Calculated properties

We ran DFT (LDA) on CGeSi2 (No. 115) (remark: doubtful: the cell and its end members may not have kept one structure) and found that its formation energy referenced to the F-43m phases of SiC and SiGe is 419.4 meV atom⁻¹.
We ran DFT (LDA) on CGe7Si8 (No. 216) (remark: doubtful: it includes the strain energy of another functional's geometry) and found that its formation energy referenced to the F-43m phases of SiC and SiGe is 162.3 meV atom⁻¹.
When Si4Ge3C (P-43m) is calculated with DFT-PBE (remark: doubtful: it includes the strain energy of another functional's geometry), the formation energy referenced to the F-43m phases of SiC and SiGe is 261.2 meV atom⁻¹.
When C3GeSi4 (No. 215) is calculated with DFT-r2SCAN (remark: doubtful: it includes the strain energy of another functional's geometry), the formation energy referenced to the F-43m phases of SiC and SiGe is 437.2 meV atom⁻¹.